First-principles data

* neodymium zinc germanide NdZnGe (space group #194): DFT-r2SCAN (remark: 4f moments left out) net moment 0.00 μB/atom
* La2Rh3Ga intermetallic (space group #166), (10-11) surface plane: RPA, on RPBE's structures adsorption energy of CO in the RPA -2.01 eV
* Na2HgSiTe4 (011) (space group #5): r2SCAN+rVV10 (remark: perhaps lowered by a distortion) surface energy 0.37 J/m2
* Rh7In intermetallic (space group #225): DFT-r2SCAN computed band gap 0.00 eV
* Cu2HgGeSe2S2 (space group #5): DFT-HSE06 volume 21.8 Å³/atom
* CuPt-ordered Ga0.5Al0.5As (space group #160): r2SCAN+rVV10 bulk modulus 76 GPa
* SrInBi2 intermetallic (space group #123): r2SCAN+rVV10 energy of formation -0.52 eV/atom
* terbium niobium nitride TbNb2N4 (space group #63): DFT-r2SCAN density 8.08 g/cm³, energy above competing phases -98 meV/atom, states at Fermi level 0.17 per eV per atom
* Hg2CdTe2S (space group #36): r2SCAN+rVV10 volume 31.3 Å³/atom
* Ge4As2Te7 (space group #166): r2SCAN+rVV10 energy of formation -0.01 eV/atom
* BiSc6Se5 (space group C2/m): DFT-r2SCAN bulk modulus 82 GPa
* monoclinic tridymite (silicon(IV) oxide) (space group #9), He_i: DFT-r2SCAN binding energy of one added He atom -0.04 eV, volume that one added He atom takes up 3.7 Å³, change of the cell's net moment with one He atom added 0.00 μB
* gallium hafnium nitride Ga2Hf5N3 (space group #166): DFT-r2SCAN elongation of the equilibrium shape 1.34, flatness of the equilibrium shape 1, share of the equilibrium shape on its main form of face 31 %, mean surface energy of the equilibrium shape 1.866 J/m², formation energy of a 5 nm particle -1.124 eV per atom, sphericity of the equilibrium shape 0.93
* Ag5Au4Zn2 intermetallic (space group #12), (31-2) surface plane: the study of adsorption in HSE06 (starting from r2SCAN's structures) adsorption energy of H by HSE06 0.05 eV, adsorption energy of Cl by HSE06 -0.88 eV, adsorption energy of H less that of Cl by HSE06 0.92 eV
* ordered Sr0.25Ca0.75O (space group #166): r2SCAN+rVV10 shear modulus 76 GPa, Young's modulus 186 GPa
* Sn4SbTe7 (space group #164): vdW-DF3-opt2 volume 32.0 Å³/atom
* kesterite CZSiS (112): DFT-r2SCAN surface energy 0.65 J/m2
* Hf3IrCu2 intermetallic (space group #164), (11-20) surface plane: DFT-r2SCAN surface energy 1.86 J/m2
* TiCo4Be3 intermetallic (space group #123), (111) surface plane, spin-unpolarized: DFT-r2SCAN work function 4.55 eV
* Mo3Rh4 (space group Immm): DFT-r2SCAN energy of formation -0.17 eV/atom
* zinc-blende CdS (space group F-43m): DFT-HSE06 computed least direct gap 2.11 eV, computed band gap with spin-orbit coupling 2.08 eV; vs measured: band gap 2.4 eV (sphalerite), band gap 2.5 eV (cubic, direct)
* MnNi3Ga intermetallic (space group #71): DFT-r2SCAN largest atomic moment 3.54 μB, magnetisation 0.96 T, size of the spin polarisation at Fermi level 3 %, lead of parallel spins over the best other order 63 meV per magnetic atom
* sodium praseodymium selenide NaPrSe2 (space group #166), Cu_i: r2SCAN+rVV10 (remark: in a cell of 12 atoms) volume that one added Cu atom takes up -1.0 Å³
* calcium lead telluride CaPbTe2 (space group #227): r2SCAN+rVV10 volume 33.4 Å³/atom
* Hf2Mn intermetallic (space group #227): DFT-r2SCAN density 11.96 g/cm³, energy above competing phases 35 meV/atom, cohesive energy 5.42 eV/atom, states at Fermi level 0.71 per eV per atom
* erbium palladium germanide ErPd2Ge (space group #62): DFT-r2SCAN shear modulus 48 GPa, Young's modulus 129 GPa
* calcium lead oxide Ca2Pb3O8 (space group #12): DFT-r2SCAN electronic permittivity by r2SCAN 4.25
* lithium vanadium oxide Li3V5O10 (space group #2): r2SCAN+U net moment 0.00 μB/atom
* BaCuGa3 intermetallic (space group #63): r2SCAN+rVV10 energy of formation -0.40 eV/atom
* CdZn3S4 (space group I-42m): DFT-HSE06 energy of formation -0.91 eV/atom
* TiSe (titanium(II) selenide) (space group #194): DFT-PBEsol shear modulus 81 GPa, Young's modulus 201 GPa
* Ti3SiN (space group #63): revTPSS computed band gap 0.00 eV